Task: estimate the r²SCAN result for Ti2MoFe4Sn in P4/mmm.
Answer: magnetic moment 0.00 μB/atom